Simulation summary

Within DFT (r2SCAN), Mg<sub>2</sub>Y<sub>3</sub>Al (space group P-3m1) (lattice parameters set to Mg<sub>2</sub>Y<sub>3</sub>In values) is found to have a phonon-limited in-plane resistivity ρ<sub>ab</sub> at 300 K of 40.31 μΩ cm, a ρ<sub>ph</sub>(300 K) along c of 40.17 μΩ cm, an electron-phonon coupling strength λ of 0.307 and a mean free path l<sub>e</sub> of conduction electrons at 300 K of 4.730 nm.
Within DFT (PBEsol), Mo<sub>2</sub>Ge (space group I4/mmm) is found to have a phonon-limited in-plane resistivity ρ<sub>ab</sub> at 300 K of 34.57 μΩ cm, a ρ<sub>ph</sub>(300 K) along c of 35.95 μΩ cm, an electron-phonon coupling strength λ of 0.900 and a mean free path l<sub>e</sub> of conduction electrons at 300 K of 2.960 nm.
Within DFT (r2SCAN), W3Rh2Pt (space group P4/mmm) is found to have a phonon-limited in-plane resistivity ρ<sub>ab</sub> at 300 K of 10.97 μΩ cm, a ρ<sub>ph</sub>(300 K) along c of 16.73 μΩ cm, an electron-phonon coupling strength λ of 0.333 and a mean free path l<sub>e</sub> of conduction electrons at 300 K of 11.39 nm.
Sr<sub>2</sub>CaLaIr (space group P4/mmm) was studied in DFT (r2SCAN), where its phonon-limited in-plane resistivity ρ<sub>ab</sub> at 300 K equals 27.27 μΩ cm, its ρ<sub>ph</sub>(300 K) along c equals 33.37 μΩ cm, its electron-phonon coupling strength λ equals 0.175 and its mean free path l<sub>e</sub> of conduction electrons at 300 K equals 10.40 nm.
Within DFT (r2SCAN), Ca<sub>2</sub>RhAuN (space group P4/mmm) is found to have a phonon-limited in-plane resistivity ρ<sub>ab</sub> at 300 K of 26.12 μΩ cm, a ρ<sub>ph</sub>(300 K) along c of 3.015 μΩ cm, an electron-phonon coupling strength λ of 0.178 and a mean free path l<sub>e</sub> of conduction electrons at 300 K of 19.16 nm.
molybdenum mononitride (space group P6<sub>3</sub>/mmc) was studied in DFT (PBEsol), where its phonon-limited in-plane resistivity ρ<sub>ab</sub> at 300 K equals 11.26 μΩ cm, its ρ<sub>ph</sub>(300 K) along c equals 43.72 μΩ cm, its electron-phonon coupling strength λ equals 0.638 and its mean free path l<sub>e</sub> of conduction electrons at 300 K equals 5.380 nm.
TaMo4 (space group I4/mmm) was studied in DFT (PBEsol), where its phonon-limited in-plane resistivity ρ<sub>ab</sub> at 300 K equals 4.872 μΩ cm, its ρ<sub>ph</sub>(300 K) along c equals 5.756 μΩ cm, its electron-phonon coupling strength λ equals 0.239 and its mean free path l<sub>e</sub> of conduction electrons at 300 K equals 20.10 nm.
Within DFT (r2SCAN), ScHfN (space group P-6m2) is found to have a phonon-limited in-plane resistivity ρ<sub>ab</sub> at 300 K of 32.03 μΩ cm, a ρ<sub>ph</sub>(300 K) along c of 43.22 μΩ cm, an electron-phonon coupling strength λ of 0.177 and a mean free path l<sub>e</sub> of conduction electrons at 300 K of 9.190 nm.
Within DFT (r2SCAN), CaPtNiGa<sub>2</sub> (space group I-4m2) is found to have a phonon-limited in-plane resistivity ρ<sub>ab</sub> at 300 K of 23.90 μΩ cm, a ρ<sub>ph</sub>(300 K) along c of 16.13 μΩ cm, an electron-phonon coupling strength λ of 0.323 and a mean free path l<sub>e</sub> of conduction electrons at 300 K of 7.916 nm.
Mg<sub>2</sub>Y<sub>3</sub>Ag (space group P4/mmm) was studied in DFT (r2SCAN), where its phonon-limited in-plane resistivity ρ<sub>ab</sub> at 300 K equals 47.31 μΩ cm, its ρ<sub>ph</sub>(300 K) along c equals 55.63 μΩ cm, its electron-phonon coupling strength λ equals 0.592 and its mean free path l<sub>e</sub> of conduction electrons at 300 K equals 3.617 nm.
Y<sub>3</sub>N<sub>2</sub> (space group P-3m1) was studied in DFT (r2SCAN), where its phonon-limited in-plane resistivity ρ<sub>ab</sub> at 300 K equals 20.78 μΩ cm, its ρ<sub>ph</sub>(300 K) along c equals 116.0 μΩ cm, its electron-phonon coupling strength λ equals 0.251 and its mean free path l<sub>e</sub> of conduction electrons at 300 K equals 8.635 nm.
YSc<sub>2</sub>Ni<sub>3</sub> (space group P4/mmm) (lattice parameters set to YSc<sub>2</sub>Pd<sub>3</sub> values) was studied in DFT (r2SCAN), where its phonon-limited in-plane resistivity ρ<sub>ab</sub> at 300 K equals 18.88 μΩ cm, its ρ<sub>ph</sub>(300 K) along c equals 25.58 μΩ cm, its electron-phonon coupling strength λ equals 0.471 and its mean free path l<sub>e</sub> of conduction electrons at 300 K equals 4.663 nm.
Within DFT (PBEsol), Ta<sub>2</sub>VMo<sub>3</sub> (space group P4/mmm) (lattice parameters set to Ta<sub>2</sub>NbMo<sub>3</sub> values) is found to have a phonon-limited in-plane resistivity ρ<sub>ab</sub> at 300 K of 6.123 μΩ cm, a ρ<sub>ph</sub>(300 K) along c of 7.411 μΩ cm, an electron-phonon coupling strength λ of 0.329 and a mean free path l<sub>e</sub> of conduction electrons at 300 K of 11.58 nm.
Sc<sub>2</sub>S (space group P4/nmm) was studied in DFT (PBEsol), where its phonon-limited in-plane resistivity ρ<sub>ab</sub> at 300 K equals 55.36 μΩ cm, its ρ<sub>ph</sub>(300 K) along c equals 91.31 μΩ cm, its electron-phonon coupling strength λ equals 0.470 and its mean free path l<sub>e</sub> of conduction electrons at 300 K equals 3.493 nm.
Sc2Y (space group I4/mmm) was studied in DFT (r2SCAN) (remark: doubtful), where its phonon-limited in-plane resistivity ρ<sub>ab</sub> at 300 K equals 85.61 μΩ cm, its ρ<sub>ph</sub>(300 K) along c equals 141.1 μΩ cm, its electron-phonon coupling strength λ equals 0.958 and its mean free path l<sub>e</sub> of conduction electrons at 300 K equals 1.286 nm.
Within DFT (PBEsol), Ti<sub>3</sub>ZnGa<sub>3</sub>Ge<sub>2</sub> (space group P-62m) (remark: doubtful) is found to have a phonon-limited in-plane resistivity ρ<sub>ab</sub> at 300 K of 75.86 μΩ cm, a ρ<sub>ph</sub>(300 K) along c of 91.43 μΩ cm, an electron-phonon coupling strength λ of 0.327 and a mean free path l<sub>e</sub> of conduction electrons at 300 K of 3.901 nm.